- RaBe2Cl6 (space group P1): r2SCAN+rVV10 total magnetic moment per atom 0.00 μB per atom